1. Hf4N3 (R3m, #160): DFT-r2SCAN volumetric mass density 13.57 g/cm³, ΔE vs. competing phases 53 meV per atom, E_coh 7.39 eV per atom, N(EF) 0.38 per eV per atom
2. AlTa3 (Pm-3n, #223): DFT-r2SCAN mean atomic volume 17.4 Å3/atom
3. PON (I2_12_12_1, #24), temperature: 300, mass of: O, mass: 64.0: Boltzmann equation in the hybrid HSE06, with O's mass set to 64 off-diagonal share of the phonon thermal conductivity at room temperature in an HSE06 BTE calculation with the mass of one atomic species changed 0.42 %, 4ph share of the total scattering rate of heat-carrying phonons at room temperature (HSE06 phonon BTE, mass substitution on one element) 9.6 %, Λ50% of κL accumulation (300 K, BTE, HSE06, one element's mass changed) 33.1 nm, lattice thermal conductivity along the a axis at room temperature from the Boltzmann transport equation using HSE06, with the mass of one element altered 24.60 W m-1 K-1, κph,b (300 K, HSE06 BTE, modified mass for one atomic species) 33.09 W m-1 K-1, κ_lat,c (300 K, BTE, HSE06, mass substitution on one element) 23.61 W m-1 K-1
4. MoDy6O12 (R-3, #148): the Bethe-Salpeter equation (on r²SCAN's bands) S1 exciton binding energy (BSE) 0.926 eV, singlet–triplet exchange splitting of the lowest exciton 244.1 meV, energy of the first non-dark singlet exciton relative to the lowest singlet 262 meV